| Crystal | Symmetry | Theory | Distance to the next valence band [eV] |
|---|---|---|---|
| tetragonal TaKFr2Te4 | I-42m | r2SCAN+rVV10 | 0.00 |
| stillwellite-type SrBPO5 | - | DFT-r2SCAN | 0.56 |